Q: What does ωB97X-D3(BJ) give for gaseous As(SiH3)2⁺ (singlet, rearranged, cation of: bis(silyl)arsenic)?
A: The charge on the As atom from Hirshfeld population analysis (HPA) is 0.17 e.

Q: What does ωB97X-D3(BJ) give for gaseous AsCl2(NCO)⁻ (doublet, anion of: dichloro(isocyanato)arsine)?
A: The charge on the As atom from Hirshfeld population analysis (HPA) is 0.22 e, the lowest net atomic charge on Cl from Hirshfeld population analysis is -0.45 e, the most positive Cl net atomic charge by Hirshfeld partitioning is -0.43 e, the Hirshfeld charge on the isocyanato ligand is -0.34 e, the unpaired spin population on arsenic from Hirshfeld analysis is 0.78 and the lowest integrated spin density on a single Cl atom (Hirshfeld partitioning) is 0.05.

Q: What does ωB97X-D3(BJ) give for gaseous AsCl2(SH)⁻ (doublet, anion of: dichloro(sulfanyl)arsine)?
A: The charge on the As atom from Hirshfeld population analysis (HPA) is 0.08 e, the lowest net atomic charge on Cl from Hirshfeld population analysis is -0.49 e, the most positive Cl net atomic charge by Hirshfeld partitioning is -0.42 e, the sum of Hirshfeld atomic charges over the SH fragment is -0.16 e, the unpaired spin population on arsenic from Hirshfeld analysis is 0.77 and the lowest integrated spin density on a single Cl atom (Hirshfeld partitioning) is 0.04.

Task: estimate the ωB97X-D3(BJ) result for gaseous AsCl2(OtBu)⁺ (doublet, cation of: (tert-butoxy)dichloroarsine) (remark: the ion is at best metastable).
Answer: charge on the As atom from Hirshfeld population analysis (HPA) 0.61 e, lowest net atomic charge on Cl from Hirshfeld population analysis 0.08 e, most positive Cl net atomic charge by Hirshfeld partitioning 0.10 e, Hirshfeld charge q(OtBu) 0.22 e, unpaired spin population on arsenic from Hirshfeld analysis 0.44 and lowest integrated spin density on a single Cl atom (Hirshfeld partitioning) 0.15

Q: What does ωB97X-D3(BJ) give for gaseous AsMe2(SMe)⁺ (doublet, cation of: (methanethiolato)dimethylarsine)?
A: The charge on the As atom from Hirshfeld population analysis (HPA) is 0.43 e, the stockholder (Hirshfeld) charge on each methyl ligand is 0.14 e, the Hirshfeld charge on the methanethiolato ligand is 0.29 e, the unpaired spin population on arsenic from Hirshfeld analysis is 0.51, the Hirshfeld spin population on each methyl ligand is 0.1 and the Hirshfeld spin population on the methanethiolato ligand is 0.32.

Task: estimate the ωB97X-D3(BJ) result for gaseous AsH2(OH)⁺ (doublet, cation of: hydroxyarsine).
Answer: charge on the As atom from Hirshfeld population analysis (HPA) 0.70 e, net Hirshfeld charge on each monatomic H ligand of the central As 0.10 e, sum of Hirshfeld atomic charges over the OH ligand 0.09 e, unpaired spin population on arsenic from Hirshfeld analysis 0.67, Hirshfeld spin on each terminal H bound directly to the central As 0.08 and Hirshfeld spin on the coordinated OH group 0.20

Task: estimate the ωB97X-D3(BJ) result for gaseous As(OH)3⁺ (doublet, cation of: trihydroxyarsine).
Answer: charge on the As atom from Hirshfeld population analysis (HPA) 0.79 e, Hirshfeld q(OH) per ligand 0.07 e, unpaired spin population on arsenic from Hirshfeld analysis 0.48 and ρ_spin per OH ligand (Hirshfeld) 0.17

Task: estimate the ωB97X-D3(BJ) result for gaseous AsH(CF3)⁺ (singlet, rearranged, cation of: hydrido(trifluoromethyl)arsenic).
Answer: charge on the As atom from Hirshfeld population analysis (HPA) 0.57 e and charge on the H atom from Hirshfeld population analysis (HPA) 0.06 e

Q: What does ωB97X-D3(BJ) give for gaseous AsH(vinyl) (name: hydrido(vinyl)arsenic)?
A: The charge on the As atom from Hirshfeld population analysis (HPA) is 0.10 e, the charge from Hirshfeld population analysis on the lone H bound to the central As is -0.03 e, the net charge on the vinyl ligand from Hirshfeld population analysis is -0.07 e, the unpaired spin population on arsenic from Hirshfeld analysis is 0.79, the Hirshfeld spin on the terminal H bound directly to the central As is 0.02 and the Hirshfeld spin population on the ethenyl ligand is 0.18.

Task: estimate the ωB97X-D3(BJ) result for gaseous As(OMe)3⁻ (doublet, anion of: trimethoxyarsine) (remark: the ion is at best metastable).
Answer: charge on the As atom from Hirshfeld population analysis (HPA) 0.16 e, minimum Hirshfeld fragment charge q(OMe) of one methoxo ligand -0.46 e, highest Hirshfeld charge on a methoxy ligand -0.28 e, unpaired spin population on arsenic from Hirshfeld analysis 0.73 and spin population per OMe ligand (Hirshfeld) 0.09

Q: What does ωB97X-D3(BJ) give for gaseous AsF2Br⁻ (doublet, anion of: bromodifluoroarsine)?
A: The charge on the As atom from Hirshfeld population analysis (HPA) is 0.18 e, the lowest net atomic charge on F from Hirshfeld population analysis is -0.33 e, the most positive F net atomic charge by Hirshfeld partitioning is -0.24 e, the charge on the Br atom from Hirshfeld population analysis (HPA) is -0.61 e, the unpaired spin population on arsenic from Hirshfeld analysis is 0.83 and the lowest integrated spin density on a single F atom (Hirshfeld partitioning) is 0.06.

Q: What does ωB97X-D3(BJ) give for gaseous As(SH) (name: (sulfanyl)arsenic)?
A: The charge on the As atom from Hirshfeld population analysis (HPA) is 0.06 e, the sum of Hirshfeld atomic charges over the SH fragment is -0.06 e, the unpaired spin population on arsenic from Hirshfeld analysis is 1.74 and the Hirshfeld spin population on the sulfanyl ligand is 0.26.

Task: estimate the ωB97X-D3(BJ) result for gaseous AsHPh (name: hydrido(phenyl)arsenic).
Answer: charge on the As atom from Hirshfeld population analysis (HPA) 0.08 e, charge from Hirshfeld population analysis on the lone H bound to the central As -0.03 e, Hirshfeld charge on the phenyl ligand -0.05 e, unpaired spin population on arsenic from Hirshfeld analysis 0.82, Hirshfeld spin on the terminal H bound directly to the central As 0.02 and Hirshfeld spin population on the phenyl ligand 0.16

Q: What does ωB97X-D3(BJ) give for gaseous AsOCl2⁻ (singlet, anion of: dichlorooxoarsenic)?
A: The charge on the As atom from Hirshfeld population analysis (HPA) is 0.22 e, the charge on the O atom from Hirshfeld population analysis (HPA) is -0.50 e and the Hirshfeld atomic charge of each Cl is -0.36 e.

Q: What does ωB97X-D3(BJ) give for gaseous AsF2Cl (name: chlorodifluoroarsine)?
A: The charge on the As atom from Hirshfeld population analysis (HPA) is 0.50 e, the Hirshfeld atomic charge of each F is -0.19 e and the charge on the Cl atom from Hirshfeld population analysis (HPA) is -0.12 e.

Q: What does ωB97X-D3(BJ) give for gaseous AsH2(NEtMe)⁻ (doublet, anion of: (ethylmethylamino)arsine) (remark: the ion is at best metastable)?
A: The charge on the As atom from Hirshfeld population analysis (HPA) is -0.29 e, the net Hirshfeld charge on each monatomic H ligand of the central As is -0.06 e, the Hirshfeld fragment charge q(NEtMe) is -0.58 e, the unpaired spin population on arsenic from Hirshfeld analysis is 0.57, the Hirshfeld spin on each terminal H bound directly to the central As is 0.02 and the Hirshfeld spin population on the NEtMe ligand is 0.39.

Task: estimate the ωB97X-D3(BJ) result for gaseous As(NH2)⁺ (doublet, cation of: amidoarsenic).
Answer: charge on the As atom from Hirshfeld population analysis (HPA) 0.73 e, total Hirshfeld charge of the coordinated NH2 group 0.27 e, unpaired spin population on arsenic from Hirshfeld analysis 0.95 and sum of Hirshfeld atomic spin populations over the amido ligand 0.05

Q: What does ωB97X-D3(BJ) give for gaseous As(tBu)⁺ (doublet, rearranged, cation of: (tert-butyl)arsenic)?
A: The charge on the As atom from Hirshfeld population analysis (HPA) is 0.53 e and the unpaired spin population on arsenic from Hirshfeld analysis is 0.89.

Task: estimate the ωB97X-D3(BJ) result for gaseous AsHMe⁻ (singlet, anion of: hydrido(methyl)arsenic).
Answer: charge on the As atom from Hirshfeld population analysis (HPA) -0.63 e, charge from Hirshfeld population analysis on the lone H bound to the central As -0.11 e and total Hirshfeld charge of the methyl group -0.27 e

Q: What does ωB97X-D3(BJ) give for gaseous AsEt (name: ethylarsenic)?
A: The charge on the As atom from Hirshfeld population analysis (HPA) is 0.06 e, the charge on the ethyl moiety from Hirshfeld population analysis is -0.06 e, the unpaired spin population on arsenic from Hirshfeld analysis is 1.82 and the Hirshfeld-integrated spin density on the ethyl moiety is 0.18.

Q: What does ωB97X-D3(BJ) give for gaseous As(NH2)3 (name: triaminoarsine)?
A: The charge on the As atom from Hirshfeld population analysis (HPA) is 0.30 e, the minimum Hirshfeld charge of any NH2 ligand is -0.11 e and the max. Hirshfeld charge per NH2 ligand is -0.09 e.